When migration of the Ti interstitial in monoclinic zirconium(IV) oxide (P21/c) (path: the lowest for long-range travel along one line, charge +4) is calculated with r2SCAN (remark: a rival form or path lies close; not checked against measurements), the lowest principal value of the elastic dipole difference, saddle point minus orientation-averaged ground state (positive = expansive) is -7.8 eV, the intermediate principal value of the saddle-point elastic dipole tensor relative to the orientation-averaged ground state (positive = expansive) is 11.7 eV and the largest principal value of the saddle-point elastic dipole tensor relative to the orientationally averaged ground-state dipole tensor (positive for lattice expansion) is 22.7 eV. We ran PBEsol on Cl migration by the interstitial mechanism in CuAu-I ordered InGaAs2 (P-4m2) (an ordered alloy, path: the lowest for long-range travel within one plane, charge +1) (remark: a rival form or path lies close; not checked against measurements) and found that its lowest principal value of the elastic dipole difference, saddle point minus orientation-averaged ground state (positive = expansive) is -6.8 eV, its intermediate principal value of the saddle-point elastic dipole tensor relative to the orientation-averaged ground state (positive = expansive) is -2.4 eV and its largest principal value of the saddle-point elastic dipole tensor relative to the orientationally averaged ground-state dipole tensor (positive for lattice expansion) is 8.6 eV.